Relaxed structures from a DFT study of the reaction OH* + tBuOH → OtBu* + H2O (surface group's replacement) on hydroxylated rutile SnO2(110), with 4.7 terminal OH and 4.7 bridging OH per nm²

They can include metastable forms and reference structures, such as a clean host or a free molecule. Learned potentials proposed many of the starting structures, and made any amorphous part.

A slab (C4H34O109Sn48), relaxed in r2SCAN+rVV10 with the first 90 atoms held:
195
Lattice="11.7086 0 0 4.0184 10.9974 0 0 0 32.5" pbc="T T F"
H 0.828 0.143 6.004
H 3.453 1.976 6.006
H 6.062 3.806 6
H 8.692 5.643 6.003
H 11.317 7.475 6.007
H 13.927 9.304 6.001
O 2.922 1.295 6.444
O 5.537 3.125 6.444
O 8.164 4.962 6.444
O 10.786 6.794 6.445
O 13.402 8.622 6.445
O 4.319 10.459 6.444
H 6.565 1.755 6.693
H 9.187 3.588 6.692
H 11.807 5.422 6.694
H 2.718 7.256 6.695
H 5.341 9.089 6.694
H 7.963 10.921 6.693
O 7.095 1.01 7.107
O 9.716 2.843 7.107
O 12.337 4.676 7.109
O 3.249 6.51 7.108
O 5.871 8.343 7.108
O 8.492 10.176 7.108
O 9.669 0.12 8.24
O 12.29 1.953 8.241
O 3.202 3.786 8.242
O 5.824 5.619 8.24
O 8.445 7.452 8.241
O 11.066 9.284 8.242
Sn 2.659 1.777 8.392
Sn 5.279 3.61 8.392
Sn 7.901 5.443 8.391
Sn 10.522 7.275 8.392
Sn 13.143 9.109 8.392
Sn 4.056 10.942 8.392
Sn 8.5 1.793 8.464
Sn 11.122 3.626 8.466
Sn 2.034 5.459 8.466
Sn 4.655 7.292 8.465
Sn 7.277 9.125 8.466
Sn 9.898 10.958 8.466
O 4.719 1.633 8.638
O 7.339 3.466 8.635
O 9.961 5.299 8.638
O 12.582 7.132 8.639
O 3.494 8.965 8.635
O 6.116 10.798 8.637
O 7.262 0.776 9.745
O 9.883 2.609 9.745
O 12.504 4.442 9.746
O 3.417 6.274 9.745
O 6.038 8.107 9.745
O 8.659 9.94 9.746
O 11.658 0.071 10.449
O 2.571 1.904 10.45
O 5.192 3.738 10.449
O 7.813 5.571 10.449
O 10.434 7.403 10.45
O 13.055 9.236 10.45
Sn 1.314 0.911 11.747
O 5.114 1.058 11.712
Sn 3.936 2.744 11.747
O 7.735 2.891 11.712
Sn 6.556 4.577 11.747
O 10.356 4.724 11.713
Sn 9.178 6.41 11.747
O 12.977 6.557 11.713
Sn 11.799 8.243 11.747
O 3.89 8.39 11.713
Sn 14.42 10.076 11.748
O 6.511 10.223 11.714
Sn 7.173 0.905 11.802
Sn 9.794 2.737 11.802
Sn 12.415 4.57 11.802
Sn 3.328 6.403 11.802
Sn 5.949 8.236 11.802
Sn 8.57 10.069 11.803
O 9.226 0.759 11.857
O 11.847 2.592 11.857
O 2.76 4.425 11.858
O 5.381 6.258 11.858
O 8.002 8.091 11.858
O 10.623 9.924 11.857
O 2.657 1.782 13.054
O 5.278 3.615 13.054
O 7.899 5.448 13.054
O 10.52 7.281 13.055
O 13.141 9.114 13.055
O 4.054 10.947 13.054
O 7.118 0.974 13.848
O 9.744 2.811 13.847
O 12.363 4.643 13.847
O 3.281 6.463 13.844
O 5.906 8.3 13.843
O 8.533 10.134 13.85
O 9.64 0.163 15.04
O 12.265 2.001 15.04
O 8.422 7.497 15.049
Sn 11.697 0.017 15.097
Sn 2.603 1.845 15.109
Sn 5.227 3.68 15.097
O 3.171 3.825 15.063
Sn 7.853 5.516 15.099
Sn 13.706 5.51 15.147
O 5.796 5.662 15.052
Sn 4.622 7.343 15.14
Sn 10.475 7.35 15.102
Sn 7.248 9.178 15.142
Sn 13.099 9.186 15.112
O 11.042 9.33 15.071
Sn 5.842 0.012 15.165
O 4.661 1.694 15.187
Sn 8.466 1.844 15.151
O 7.287 3.532 15.19
Sn 11.089 3.677 15.158
O 9.911 5.365 15.188
O 12.533 7.201 15.193
O 3.446 9.022 15.17
O 6.07 10.857 15.173
O 7.203 0.857 16.448
O 9.83 2.686 16.449
O 3.357 6.367 16.442
O 5.984 8.197 16.441
O 12.448 4.539 16.453
O 8.583 10.02 16.469
O 11.638 0.11 17.125
O 5.139 3.789 17.149
O 2.513 1.92 17.176
O 7.769 5.651 17.154
O 10.396 7.47 17.163
O 13.057 9.297 17.18
O 5.058 1.11 18.259
O 7.691 2.954 18.261
O 10.302 4.785 18.275
O 12.949 6.627 18.314
O 3.876 8.442 18.346
Sn 3.893 2.778 18.429
Sn 6.532 4.606 18.418
Sn 9.155 6.451 18.442
Sn 11.782 8.301 18.434
O 6.452 10.233 18.445
Sn 1.242 0.944 18.483
Sn 7.119 0.979 18.504
Sn 9.756 2.794 18.51
Sn 12.364 4.649 18.513
Sn 3.29 6.46 18.488
Sn 5.916 8.265 18.481
Sn 8.529 10.134 18.534
Sn 14.427 10.154 18.484
O 9.171 0.804 18.628
O 11.826 2.667 18.626
O 2.736 4.463 18.649
O 5.363 6.271 18.585
O 10.605 9.961 18.643
O 7.978 8.121 18.693
O 11.697 0.026 19.755
O 2.682 1.766 19.812
O 5.304 3.574 19.784
O 7.925 5.401 19.791
O 10.562 7.247 19.797
O 13.169 9.084 19.821
H 5.836 2.828 20.196
H 8.453 4.655 20.203
H 11.091 6.503 20.212
H 3.204 1.044 20.254
H 13.687 8.362 20.252
O 6.846 1.45 20.455
O 9.485 3.266 20.462
O 12.105 5.11 20.47
O 3.177 6.901 20.479
O 8.404 10.672 20.485
O 5.675 8.11 20.6
H 4.84 7.597 20.744
H 6.259 0.786 20.85
H 8.936 2.588 20.882
H 11.556 4.43 20.887
H 2.735 6.191 20.964
H 7.931 10.039 21.037
H 4.84 10.661 20.983
H 5.589 8.994 21.142
O 5.468 10.34 21.71
H 14.551 10.116 22.197
H 11.582 1.401 22.275
H 3.689 8.717 22.886
H 1.462 1.628 23.023
C 15.209 9.787 23.005
C 4.807 10.573 22.98
C 0.525 1.072 23.088
H 5.983 9.029 23.92
H 11.749 1.311 24.036
H 14.686 9.936 23.951
C 5.771 10.092 24.049
H 6.71 10.644 23.986
H 5.345 10.24 25.042

A slab (C4H34O109Sn48), relaxed in r2SCAN+rVV10 with the first 90 atoms held:
195
Lattice="11.7086 0 0 4.0184 10.9974 0 0 0 32.5" pbc="T T F"
H 0.828 0.143 6.003
H 3.453 1.976 6.006
H 6.062 3.806 6
H 8.692 5.643 6.003
H 11.317 7.475 6.007
H 13.927 9.304 6.001
O 2.922 1.295 6.444
O 5.537 3.125 6.444
O 8.164 4.962 6.444
O 10.786 6.794 6.445
O 13.402 8.622 6.445
O 4.319 10.459 6.444
H 6.565 1.755 6.693
H 9.187 3.588 6.692
H 11.807 5.422 6.694
H 2.718 7.256 6.695
H 5.341 9.089 6.694
H 7.963 10.921 6.693
O 7.095 1.01 7.107
O 9.716 2.843 7.107
O 12.337 4.676 7.109
O 3.249 6.51 7.108
O 5.871 8.343 7.108
O 8.492 10.176 7.108
O 9.669 0.12 8.24
O 12.29 1.953 8.241
O 3.202 3.786 8.242
O 5.824 5.618 8.24
O 8.445 7.452 8.241
O 11.066 9.284 8.242
Sn 2.659 1.777 8.392
Sn 5.279 3.61 8.392
Sn 7.901 5.443 8.391
Sn 10.522 7.275 8.392
Sn 13.143 9.109 8.392
Sn 4.056 10.942 8.392
Sn 8.5 1.793 8.464
Sn 11.122 3.626 8.466
Sn 2.034 5.459 8.466
Sn 4.655 7.292 8.465
Sn 7.277 9.125 8.466
Sn 9.898 10.958 8.466
O 4.719 1.633 8.638
O 7.339 3.466 8.635
O 9.961 5.299 8.638
O 12.582 7.132 8.638
O 3.494 8.965 8.635
O 6.116 10.798 8.637
O 7.262 0.776 9.745
O 9.883 2.609 9.745
O 12.504 4.442 9.746
O 3.417 6.274 9.746
O 6.038 8.107 9.745
O 8.659 9.94 9.746
O 11.658 0.071 10.449
O 5.192 3.738 10.449
O 7.813 5.57 10.449
O 2.571 1.904 10.45
O 10.434 7.403 10.45
O 13.056 9.236 10.45
Sn 1.314 0.911 11.747
O 5.114 1.058 11.712
Sn 3.936 2.744 11.747
O 7.735 2.891 11.712
Sn 6.556 4.577 11.747
O 10.356 4.724 11.713
Sn 9.178 6.41 11.747
O 12.977 6.557 11.713
Sn 11.799 8.243 11.747
O 3.89 8.39 11.713
Sn 14.42 10.076 11.748
O 6.511 10.223 11.714
Sn 7.173 0.904 11.802
Sn 9.794 2.737 11.802
Sn 12.415 4.57 11.802
Sn 3.328 6.403 11.802
Sn 5.949 8.236 11.802
Sn 8.57 10.069 11.802
O 9.226 0.759 11.857
O 11.847 2.592 11.857
O 2.76 4.425 11.858
O 5.381 6.258 11.858
O 8.002 8.091 11.858
O 10.623 9.924 11.857
O 2.657 1.782 13.054
O 5.278 3.615 13.054
O 7.899 5.448 13.054
O 10.52 7.28 13.054
O 13.141 9.114 13.054
O 4.054 10.947 13.054
O 7.121 0.972 13.848
O 9.744 2.81 13.847
O 12.363 4.642 13.847
O 3.279 6.477 13.846
O 5.901 8.309 13.85
O 8.522 10.14 13.852
O 9.646 0.165 15.046
O 12.263 1.998 15.04
O 3.173 3.83 15.042
O 5.797 5.666 15.043
O 8.418 7.496 15.041
O 11.037 9.328 15.048
Sn 11.697 0.02 15.102
Sn 8.466 1.845 15.149
Sn 2.607 1.851 15.101
Sn 5.228 3.686 15.097
Sn 7.85 5.519 15.099
Sn 13.707 5.511 15.148
Sn 10.47 7.35 15.1
Sn 13.091 9.185 15.097
Sn 5.841 0.012 15.167
O 4.665 1.699 15.184
O 7.288 3.533 15.19
Sn 11.087 3.678 15.155
O 9.909 5.363 15.189
O 12.529 7.197 15.191
Sn 4.623 7.347 15.154
O 3.443 9.031 15.189
Sn 7.245 9.177 15.157
O 6.064 10.862 15.195
O 7.222 0.845 16.446
O 9.835 2.68 16.45
O 3.363 6.349 16.443
O 12.452 4.518 16.452
O 5.988 8.189 16.459
O 8.597 10.01 16.468
O 5.136 3.819 17.147
O 11.621 0.145 17.164
O 2.513 1.971 17.158
O 7.762 5.656 17.155
O 10.377 7.474 17.158
O 13.006 9.308 17.151
O 5.068 1.128 18.197
O 7.69 2.955 18.249
O 3.834 8.451 18.248
O 10.305 4.787 18.267
O 12.929 6.62 18.272
O 6.458 10.274 18.345
Sn 3.906 2.79 18.429
Sn 6.524 4.621 18.424
Sn 9.142 6.461 18.442
Sn 11.765 8.293 18.429
Sn 14.385 10.127 18.427
Sn 1.286 0.963 18.456
Sn 7.119 0.98 18.501
Sn 9.744 2.809 18.506
Sn 12.366 4.641 18.51
Sn 3.278 6.471 18.492
Sn 5.896 8.298 18.517
Sn 8.527 10.152 18.538
O 5.352 6.292 18.64
O 10.605 9.963 18.644
O 9.198 0.802 18.66
O 11.821 2.634 18.669
O 2.734 4.468 18.657
O 7.971 8.138 18.71
O 2.702 1.747 19.794
O 5.314 3.573 19.783
O 7.927 5.396 19.786
O 10.559 7.239 19.794
O 13.17 9.078 19.79
O 4.066 10.913 19.803
H 3.271 1.012 20.204
H 5.852 2.818 20.186
H 8.457 4.649 20.201
H 11.091 6.489 20.202
H 13.698 8.338 20.205
H 4.567 10.166 20.231
O 6.818 1.454 20.441
O 8.399 10.796 20.437
O 9.478 3.292 20.456
O 12.102 5.125 20.459
O 3.057 6.966 20.45
O 5.477 8.637 20.483
H 4.79 7.998 20.747
H 6.172 0.816 20.794
H 8.961 2.607 20.903
H 11.568 4.445 20.894
H 2.572 6.276 20.923
H 8.071 10.18 21.145
H 8.994 7.479 21.806
H 6.558 8.996 21.794
H 7.391 6.758 21.998
O 7.244 9.417 22.357
C 8.225 7.213 22.534
H 8.637 6.468 23.218
H 9.702 9.4 23.244
C 7.767 8.452 23.292
H 5.817 7.651 23.771
C 8.934 9.141 23.976
C 6.666 8.106 24.288
H 8.599 10.057 24.465
H 9.38 8.487 24.727
H 6.319 9.008 24.794
H 7.025 7.398 25.037
